Computed values

N12 gives $\mathrm{Cu_{Zn}}$ (site 2 of 3) in Ca2 Pd1 Pt3 Zn4 (C222) (on 1 of 12 sublattice sites) (remark: doubtful: it includes the strain energy of another functional's geometry) a substitution energy E$_{sub}$ of 0.6 eV. DFT-HSE06 predicts that $\mathrm{In_{Mg}}$ in Be1 Mg1 P4 Sn2 (I-4) (on 1 of 4 sublattice sites) (remark: doubtful: it includes the strain energy of another functional's geometry) has a substitution energy E$_{sub}$ of 1.7 eV.